DFT results

compound  symmetry  functional  ρ_calc [g/cm3]  D(E_F) [per eV per atom]
NaLi2PdAg2  P4/mmm  GGA-PBEsol  6.23  0.26